Calculated properties

[MACE-MPA-0 (machine-learned potential)] orthorhombic CrAgO2 [Cmcm]: Γ-point frequency of the computational cell's topmost phonon branch = 612.5 cm-1
[r²SCAN] trigonal Nb3Rb2KO9 [P3m1]: Γ-point frequency of the computational cell's topmost phonon branch = 864.0 cm-1, mixing enthalpy with respect to R3m KNbO3 and R3m RbNbO3 = 2.388 meV atom⁻¹
[MACE-MPA-0 (machine-learned potential)] PtPd2Tl [C2/m]: Γ-point frequency of the computational cell's topmost phonon branch = 157.5 cm-1
[r²SCAN] rhombohedral Ga2In2AsP3 [R3m]: Γ-point frequency of the computational cell's topmost phonon branch = 468.1 cm-1, mixing enthalpy with respect to R-3m InGaP2 and R-3m InGaAs2 = 1.390 meV atom⁻¹
[r²SCAN] anticotunnite Na2S: Γ-point frequency of the computational cell's topmost phonon branch = 261.4 cm-1
[r²SCAN] tetragonal Pb2SrBaO6 [I-42m]: Γ-point frequency of the computational cell's topmost phonon branch = 629.3 cm-1
[HSE06] rhombohedral Mg2KBO3Cl2 [R32]: Γ-point frequency of the computational cell's topmost phonon branch = 1293 cm-1
[r²SCAN] Na2MnSnS4 [I-4], +3% biaxial strain in the (001) plane: Γ-point frequency of the computational cell's topmost phonon branch = 351.7 cm-1, largest on-site spin moment = 4.340 μ_B, energy difference ΔE with respect to the unstrained lattice = 2.820 meV atom⁻¹, average in-plane normal stress (+ tensile, − compressive) = 0.658 GPa
[SevenNet-l3i5 (machine-learned potential)] Fe4PdPt3 [C222]: Γ-point frequency of the computational cell's topmost phonon branch = 227.6 cm-1, mixing enthalpy with respect to I41/amd FePt and I41/amd FePd = -5.300 meV atom⁻¹
[PBEsol] monoclinic ZnMgSeS [Cc]: Γ-point frequency of the computational cell's topmost phonon branch = 341.9 cm-1, mixing enthalpy with respect to I-42d MgZnSe2 and I-42d MgZnS2 = 3.721 meV atom⁻¹
[HSE06+D3(BJ)] ZrSeHCl [R3m]: Γ-point frequency of the computational cell's topmost phonon branch = 1394 cm-1
[r²SCAN] Pb2Sn2SeS2Te [Cm]: Γ-point frequency of the computational cell's topmost phonon branch = 194.3 cm-1, mixing enthalpy with respect to Cm Pb2Sn2S3Te and Cm Pb2Sn2Se3Te = -1.238 meV atom⁻¹
[MACE-MPA-0 (machine-learned potential)] antiperovskite Mn3ZnN [Pm-3m]: Γ-point frequency of the computational cell's topmost phonon branch = 589.0 cm-1
[r2SCAN+D3(BJ)] AuGaSeS [C2]: Γ-point frequency of the computational cell's topmost phonon branch = 364.3 cm-1, mixing enthalpy with respect to I-42m AuGaSe2 and I-42m AuGaS2 = -2.026 meV atom⁻¹
[PBEsol] K2In2PbSn [P4mm]: Γ-point frequency of the computational cell's topmost phonon branch = 137.6 cm-1
[r2SCAN+D3(BJ)] monoclinic GeSSe [P21/c]: Γ-point frequency of the computational cell's topmost phonon branch = 423.1 cm-1